CoGePt₃Si₃ (Pm, No. 6), at 16 GPa
functional: PW91
N(E) within ~0.2 eV of E_F: 0.271 states/eV per atom

Nb2CB (R-3m)
functional: LDA
N(E) within ~0.2 eV of E_F: 0.396 states/eV per atom
mean Fermi velocity ⟨v_F⟩: 4.954 10⁵ m/s

PtS₄W (I-4, No. 82)
functional: r²SCAN+rVV10
N(E) within ~0.2 eV of E_F: 0.438 states/eV per atom

gamma-HTi (P4₂/mmc, No. 131), at 2.5 GPa
functional: RPBE
N(E) within ~0.2 eV of E_F: 0.541 states/eV per atom
mean Fermi velocity ⟨v_F⟩: 2.608 10⁵ m/s